{"formula": "beta-Si3N4", "case": "Mg_{Si}, charge -1, spin 1/2, about Cs symmetry, nucleus: Si with 4 N at 1.73 to 1.74 Å, 3.34 Å from the atom with the most spin, mean of 4 alike", "xc": "PBEsol on HSE06 geometries", "spin density integrated over the atom's Voronoi cell [electrons]": 0.001}
{"formula": "4H-SiC", "sg": "P63mc", "case": "interstitial N next to interstitial N, 4H polytype, charge -1, spin 1/2, about C1 symmetry, nucleus: Si with 4 C at 1.84 to 1.89 Å, 2.52 Å from the atom with the most spin", "xc": "PBEsol on HSE06 geometries", "remark": "this charge is never the stable one", "spin density integrated over the atom's Voronoi cell [electrons]": 0.042}
{"formula": "monoclinic HfO2", "sg": "P2_1/c", "case": "H_{i}-H_{i} associate, charge -1, spin 1/2, about Ci symmetry, nucleus: Hf with 7 O at 2.05 to 2.25 Å, 4.62 Å from the atom with the most spin, mean of 2 alike", "xc": "PBEsol on HSE06 geometries", "remark": "this charge is never the stable one", "spin density integrated over the atom's Voronoi cell [electrons]": 0.010}
{"formula": "Si", "case": "vanadium interstitial, charge +2, spin 3/2, about Td symmetry, nucleus: Si with 4 Si at 2.35 to 2.36 Å, 4.53 Å from the atom with the most spin, mean of 12 alike", "xc": "PBEsol on HSE06 geometries", "spin density integrated over the atom's Voronoi cell [electrons]": 0.004}
{"formula": "zinc-blende SiGe", "case": "Si_{i}, an ordered alloy, charge +1, spin 1/2, about C1 symmetry, nucleus: Si with 1 Si at 2.34 Å and 3 Ge at 2.40 to 2.41 Å, 3.39 Å from the atom with the most spin", "xc": "r2SCAN on HSE06 geometries", "remark": "this charge is never the stable one; sensitive to the k-mesh", "spin density integrated over the atom's Voronoi cell [electrons]": 0.024}
{"formula": "α-quartz SiO2", "sg": "P3221", "case": "F on O's site next to Mg on Si's site, charge 0, spin 1/2, about C1 symmetry, nucleus: Si with 4 O at 1.59 to 1.67 Å, 1.67 Å from the atom with the most spin", "xc": "DD-PBE0 on HSE06 geometries", "remark": "HSE06, which gave the structure, may spread the hole too far", "spin density integrated over the atom's Voronoi cell [electrons]": -0.007}
{"formula": "cubic Y2O3", "case": "N_{O}, charge +3, spin 1, about C1 symmetry, nucleus: Y with 5 O at 2.15 to 2.38 Å and 1 N at 2.45 Å, 2.45 Å from the atom with the most spin", "xc": "HSE06", "remark": "this charge is never the stable one", "spin density integrated over the atom's Voronoi cell [electrons]": 0.023, "Ns↑ − Ns↓ in the atom's PAW sphere [electrons]": -0.002, "p-projected spin magnetization within the atom's PAW sphere [electrons]": 0.014, "d-orbital spin population in the atom's PAW sphere [electrons]": 0.014, "atomic f spin population ρf (PAW sphere) [electrons]": 0.007}
{"formula": "InGaZnO4", "sg": "P2/m", "case": "V_{Ga}-Al_{Ga} associate, Ga and Zn ordered in rows, charge -2, spin 1/2, about Cs symmetry, nucleus: Zn with 5 O at 1.99 to 2.08 Å, 2.08 Å from the atom with the most spin, mean of 2 alike", "xc": "r2SCAN on HSE06 geometries", "spin density integrated over the atom's Voronoi cell [electrons]": -0.001}
{"formula": "HfZrO4", "sg": "Pc", "case": "Ti_{Hf}, polar orthorhombic phase, Hf and Zr in alternate (001) planes, charge -2, spin 1, about C1 symmetry, nucleus: Hf with 7 O at 2.06 to 2.23 Å, 3.46 Å from the atom with the most spin", "xc": "HSE06", "spin density integrated over the atom's Voronoi cell [electrons]": 0.007, "d-orbital spin population in the atom's PAW sphere [electrons]": 0.006}
{"formula": "Si2N2O", "sg": "Cmc21", "case": "F on O's site next to interstitial H, charge -1, spin 1/2, about Cs symmetry, nucleus: F with 2 Si at 1.90 to 1.94 Å, part of the defect, 1.9 Å from the atom with the most spin", "xc": "PBEsol on HSE06 geometries", "remark": "this charge is never the stable one", "spin density integrated over the atom's Voronoi cell [electrons]": 0.074}
{"formula": "HfSiO4", "sg": "I41/amd", "case": "vacancy of O, charge +1, spin 1/2, about Cs symmetry, nucleus: Hf with 7 O at 2.02 to 2.26 Å, 3.74 Å from the atom with the most spin", "xc": "DD-PBE0 on HSE06 geometries", "remark": "this charge is never the stable one", "spin density integrated over the atom's Voronoi cell [electrons]": 0.069}
{"formula": "GaP", "case": "V_{Ga}, charge -1, spin 1, about C3v symmetry, nucleus: P with 4 Ga at 2.36 to 2.37 Å, 3.91 Å from the atom with the most spin, mean of 3 alike", "xc": "DD-PBE0 on HSE06 geometries", "spin density integrated over the atom's Voronoi cell [electrons]": 0.030}